First-principles data

| Formula | System | Functional | Remark | Log10 of the rate constant of molecular desorption in s⁻¹ (150 °C) | Log10 of the rate constant of molecular desorption in s⁻¹ (250 °C) | Log10 of the rate constant of molecular desorption in s⁻¹ (350 °C) |
|---|---|---|---|---|---|---|
| methyl-terminated amorphous SiO$_2$ with residual OH (2.8 Si-CH$_3$ and 1.4 OH per nm²), a model of SiOCH | tricarbonyl(trimethylenemethane)ruthenium adsorbed on a full inhibitor layer of pivalic acid (bound by tBuCOOH + OH* → C5H9O2* + H2O; 0.7 per nm²), 1.45 nm² supercell | transition-state theory on optB88-vdW//r²SCAN+rVV10 | not checked against measurements; one patch of a glass that a learned potential made; the slab may have a lower form; with estimated vibrations | 9.8 | 11.3 | 12.3 |